First-principles data

Compound; Symmetry; Method; Surface energy [J/m²]
(10-14)-oriented ScInTe₂ surface; R-3m; r2SCAN+rVV10; 0.41